O interstitial adjacent to the Ga-terminated GaAs(001)/Al₂O₃ interface, 1.4 Å into the amorphous Al2O3 from interface 2, the lower cation-terminated (001) face of GaAs against Al2O3, bonded to 1 Al + 1 O at charge 0, bonded to 1 Al + 1 Ga at charge -2
functional: HSE
remark: one site in one model; one charge is only metastable; this method missed its lab check
Fermi level position above the GaAs VBM where the stable charge state changes between 0 and -2: -0.33 eV
thermodynamic transition level (0/-2), energy below the conduction band edge of GaAs: 1.58 eV
Et − Ev (0/-2), a-Al₂O₃: 2.43 eV
energy from the 0/-2 transition level up to the amorphous Al₂O₃ CBM: 3.01 eV

As-vacancy defect near the interface between HfO₂ and GaAs(110), 3.1 Å into the GaAs from interface 1, the upper (110) face of GaAs against HfO2, at a site bonded to 4 Ga
functional: TASK
remark: one site in one model; a metastable level in HSE06; the defect moves or rebonds away from this site; not converged with the cell's size; the same calculation in HSE06 missed its lab check
Fermi level position above the GaAs VBM where the stable charge state changes between -2 and -3: 0.44 eV